HSE06 predicts that an Ir-on-Sn substitution (IrSn) in A15 Ta3Sn (on 1 of 8 sublattice sites) has a density of electronic states g(E) within roughly 0.4 eV on either side of the Fermi level of 0.731 states/eV per atom. r²SCAN+SOC predicts that a Zr-on-Hf substitution (ZrHf) in Hf4AlP [No. 97] (on 1 of 16 sublattice sites) has a density of electronic states g(E) within roughly 0.4 eV on either side of the Fermi level of 0.430 states/eV per atom. r2SCAN gives the (010) surface of Ir2S3 [No. 60] (12.0 Å thick) an electron affinity of 5.30 eV. rev-vdW-DF2 gives a neutral S-on-Se antisite (SSe) (site 4 of 7) in Sn2Ge2SSe7 [No. 156] (36-site supercell, all Δμ = 0 relative to the elemental phases) a ΔE_f of -0.30 eV. WC predicts that a H-on-O substitution (HO) (site 2 of 3) in Ba2WO3F4 [No. 9] (on 1 of 12 sublattice sites) has a computed widest band gap in the vicinity of the Fermi level of 2.935 eV and a computed energy separation between the highest filled and lowest empty states of 0.727 eV. PET-OMat-S (machine-learned potential) gives the (11-20) surface of LaPtPdIn [No. 160] (6.9 Å thick) a surface formation energy of 0.89 J m⁻². r2SCAN gives the (10-10) surface of In2S [No. 157] (22.8 Å thick) a mean nearest-neighbour distance of 2.697 Å, a separation of the film's two opposite outermost atomic planes of 22.17 Å and a shortest interatomic distance d_min of 2.587 Å. PBEsol predicts that BaNi2Ge [No. 166] has a volume per atom of 19.9 Å3/atom. PBEsol gives a neutral Nb vacancy (VNb) in NbMoO4 [No. 119] (30-site supercell, all Δμ = 0 relative to the elemental phases) a ΔE_f of 4.35 eV. r2SCAN gives P substituting for N (site 3 of 3) in Ti6CN5 [P-3m1] (1 in 20) a density of electronic states g(E) within roughly 0.4 eV on either side of the Fermi level of 0.375 states/eV per atom. r2SCAN predicts that the (001) surface of BaNiSi [No. 64] (7.5 Å thick) has a surface formation energy of 1.17 J m⁻². r²SCAN+D3(BJ)-ATM gives a neutral In vacancy in InTeI [C2/m] (36-atom cell) a net spin magnetisation per cell of 1 μ_B and a max. atomic spin moment m_s of 0.387 μ_B. PET-OMat-S (machine-learned potential) gives CaLaPd2As2 [No. 164] a volume per atom of 22.3 Å3/atom. CAM-B3LYP predicts that a Sn-on-Hg substitution (SnHg) in stannite-type Cu2HgGeS4 (on 1 of 4 sublattice sites) has a computed widest band gap in the vicinity of the Fermi level of 2.852 eV and a computed energy separation between the highest filled and lowest empty states of 2.852 eV. In experiments on undoped Cu2HgGeS4 (high-temperature orthorhombic, Pmn21), the band gap is 1.6 eV. r2SCAN gives a Sc-on-Zr substitution (ScZr) in HfZrTi2Si8 [No. 25] (on 1 of 4 sublattice sites) a cell length a of 3.601 Å, a b of 3.611 Å, a unit-cell edge length c of 14.13 Å, a mean dopant-site bond length (CN = 10) of 2.784 Å and a ΔV_atom/V_atom of 0.013 %. PBEsol gives a Bi-on-Pb substitution (BiPb) in NaPbIrH6 [No. 216] (on 1 of 4 sublattice sites) a computed widest band gap in the vicinity of the Fermi level of 1.728 eV and a computed energy separation between the highest filled and lowest empty states of 0.000 eV. r2SCAN predicts that a neutral V vacancy in V2Te3 [R-3c] (30-atom cell, Te-rich) has a ΔE_f of 0.72 eV. HSEsol gives an In-on-Al substitution (InAl) in Al2CS [No. 115] (on 1 of 16 sublattice sites) a computed widest band gap in the vicinity of the Fermi level of 1.157 eV and a computed energy separation between the highest filled and lowest empty states of 1.157 eV. PBEsol gives Fe substituting for Ta in a sheet of HfTaS3Se (1 in 6) (remark: doubtful) an electron work function of 5.28 eV. optB88-vdW gives the (001) surface of Rb2MoO2S2 [C2/c] (12.7 Å film) an electron affinity of 3.42 eV. BEEF-vdW gives Sn2Ge3SiN8 [No. 44] a computed widest band gap in the vicinity of the Fermi level of 1.075 eV and a computed energy separation between the highest filled and lowest empty states of 1.075 eV. PBEsol predicts that the (001) surface of U2RuC2 [I4/mmm] (18.5 Å film) has a mean nearest-neighbour distance of 2.208 Å, a separation of the film's two opposite outermost atomic planes of 16.63 Å and a shortest interatomic distance d_min of 2.125 Å. HSE06 predicts that Y substituting for Sc in ScBiO4 [Cmmm] (1 in 4) has a computed energy separation between the highest filled and lowest empty states of 1.888 eV. MACE-MPA-0 (machine-learned potential) predicts that the (010) surface of V5Mo [No. 12] (8.5 Å thick) has a surface formation energy of 2.52 J m⁻². HSE06 predicts that ScAgSe2 [No. 160] has a computed widest band gap in the vicinity of the Fermi level of 1.770 eV and a computed energy separation between the highest filled and lowest empty states of 1.770 eV. SevenNet-0 (machine-learned potential) predicts that a Hg-on-Zn substitution (HgZn) in CrPd6Zn [No. 47] (on 1 of 4 sublattice sites) has a substitution energy E_sub of 0.88 eV. r2SCAN gives a (11-20) film of MgSn2As2 (about 8 Å thick (on the ordered crystal's own axes), with Ge for the outermost Sn) an electron affinity of 4.60 eV. PBEsol gives a neutral Y vacancy (VY) in YZrPSe [No. 160] (28-atom simulation cell) a density of electronic states g(E) within roughly 0.4 eV on either side of the Fermi level of 0.365 states/eV per atom. LDA gives Mo4SSe6Te [No. 156] a computed widest band gap in the vicinity of the Fermi level of 0.327 eV and a computed energy separation between the highest filled and lowest empty states of 0.327 eV. r²SCAN+rVV10 predicts that MnZnTi2O6 [R3] has a max. atomic spin moment m_s of 4.221 μ_B. r2SCAN gives LaAu2Zn2 [No. 139] a cell length a of 4.155 Å and a unit-cell edge length c of 12.08 Å. PBEsol gives neutral interstitial H (H(i)) in La2NiZnO6 [No. 12] (40-site supercell, all Δμ = 0 relative to the elemental phases) a ΔE_f of 0.16 eV.